DFT results

| Crystal | Symmetry | Theory | Bulk modulus B0 [GPa] |
|---|---|---|---|
| Y-Rh-In compound Y4Rh5In | P4/mmm, tetragonal | r2SCAN meta-GGA | 124 |
| Heusler Ag2InTm | - | r2SCAN meta-GGA | 90 |